Calculated properties

According to r2SCAN+rVV10, a ferroelectric Pca2_1 Hf₀.₅Zr₀.₅O₂(111) film sandwiched between Ru(0001) electrodes under short-circuit conditions (6 cation planes thick, ordered alloy, hcp Ru strained to fit the film, abrupt single-domain model, polarization counted from cubic fluorite, with Y in place of all the outermost cations and 1/2 O removed for each outermost cation at its top interface, polarized toward the top interface, at the interface that the polarization points toward) (remark: not checked against measurements; the film reconstructed here) has a 2D density of O(film)···Ru(electrode) close contacts of 6.6 per nm², a shortest distance from a film oxygen atom to an electrode ruthenium atom of 2.06 Å, an average contact length d_avg from oxygen in the film to ruthenium in the electrode of 2.17 Å, a 2D density of Y(film)···Ru(electrode) close contacts of 30.9 per nm², a shortest distance from a film yttrium atom to an electrode ruthenium atom of 3.00 Å and an average contact length d_avg from yttrium in the film to ruthenium in the electrode of 3.44 Å.